{"compound": "Cd2GeP4", "space_group": "Pnma", "method": "DFT-HSE06", "theoretical direct band gap [eV]": 1.64}